Simulation summary

Task: estimate the PET-OMat-S (machine-learned potential) result for Ti2Co3NiSi2Ge2 (C2, no. 5).
Answer: formation enthalpy -0.45 eV per atom

Q: What does PBEsol give for Cd4O2TeSe (I-4, no. 82)?
A: The formation enthalpy is -0.69 eV per atom.

Q: What does LDA give for RuBiO4 (Cmcm, no. 63) (remark: doubtful: it includes the strain energy of another functional's geometry)?
A: The formation enthalpy is -1.42 eV per atom.

Q: What does PET-OMat-S (machine-learned potential) give for Co3Ga2Al (P4/mmm, no. 123)?
A: The formation enthalpy is -0.38 eV per atom.

Q: What does r2SCAN+SOC give for TiPt5Au3 (Imm2, no. 44) (remark: doubtful: it includes the strain energy of another functional's geometry)?
A: The formation enthalpy is -0.33 eV per atom.

Task: estimate the HSE06 result for InGa3Al4Sb4As4 (P1).
Answer: formation enthalpy -0.36 eV per atom

Q: What does LDA give for Sr2HfTe4 (Pbam, no. 55) (remark: doubtful: it includes the strain energy of another functional's geometry)?
A: The formation enthalpy is -1.25 eV per atom.

Task: estimate the PBEsol result for CaPbBi2As2O12 (C2, no. 5).
Answer: formation enthalpy -1.40 eV per atom

Task: estimate the HSE06 result for Nb2Ru6B (Fm-3m, no. 225) (remark: doubtful: it includes the strain energy of another functional's geometry).
Answer: formation enthalpy -0.44 eV per atom

Q: What does rev-vdW-DF2 give for As2PS6 (P-31m, no. 162)?
A: The formation enthalpy is -0.14 eV per atom.

Q: What does r2SCAN give for Al3BN2P2 (P3m1, no. 156)?
A: The formation enthalpy is -0.78 eV per atom.

Q: What does r2SCAN+SOC give for Au2AgZn (R-3m, no. 166) (remark: doubtful: it includes the strain energy of another functional's geometry)?
A: The formation enthalpy is -0.11 eV per atom.

Q: What does optPBE-vdW give for ordered Ta0.6Nb0.4W (P2/m, no. 10) (remark: doubtful: it includes the strain energy of another functional's geometry)?
A: The formation enthalpy is -0.06 eV per atom.

Q: What does LDA give for WTi3O8 (Immm, no. 71) (remark: doubtful: it includes the strain energy of another functional's geometry)?
A: The formation enthalpy is -3.22 eV per atom.

Task: estimate the r2SCAN result for CrIn2Se4 (Imma, no. 74).
Answer: formation enthalpy -0.70 eV per atom

Q: What does PBEsol give for W5Ag2 (C2/m, no. 12)?
A: The formation enthalpy is 0.32 eV per atom.

Task: estimate the HSE06 result for BaRh2GeP (I4mm, no. 107) (remark: doubtful: it includes the strain energy of another functional's geometry).
Answer: formation enthalpy -1.05 eV per atom

Q: What does r2SCAN give for Ta2NbB4 (P1, no. 1)?
A: The formation enthalpy is -0.83 eV per atom.

Task: estimate the PBEsol result for Ta3C2 (R-3c, no. 167).
Answer: formation enthalpy -0.64 eV per atom

Task: estimate the MS-B86bl result for HfTi2Zn3 (P4/mmm, no. 123) (remark: doubtful: it includes the strain energy of another functional's geometry).
Answer: formation enthalpy -0.22 eV per atom

Task: estimate the r2SCAN result for K3ScF6 (C2/m).
Answer: formation enthalpy -3.56 eV per atom

Q: What does PET-OMat-S (machine-learned potential) give for Sr2MgBi2 (Cmc2_1, no. 36)?
A: The formation enthalpy is -0.76 eV per atom.

Task: estimate the PET-OMat-S (machine-learned potential) result for ScBiS2 (C2/c, no. 15).
Answer: formation enthalpy -1.23 eV per atom

Q: What does PBEsol give for Sc2IrCo (Fm-3m)?
A: The formation enthalpy is -0.71 eV per atom.